Simulation summary

When a vacuum-separated HfO2 (101) slab containing 6 cation planes and constructed from the tetragonal structure (space group P42/nmc) (bare slab with 2 Gd replacing surface-layer Hf and 1 oxygen vacancy per 45 Å² in-plane cell, indices in the 3.6 × 3.6 × 5.2 Å basis) is calculated with LDA on r2SCAN+rVV10 geometries (remark: not checked against measurements; the doped film is only metastable), the solution energy (taking up bixbyite Gd2O3 and giving off monoclinic HfO2) is -0.960 eV per Gd and the change on doping in the vacuum-level step (face near the dopants minus far face) is -0.18 eV.